formula & space group & functional & theoretical least direct gap [eV] \\
\hline
Ca$_{2}$S$_{4}$Sn & Cm & r2SCAN+rVV10 & 1.52 \\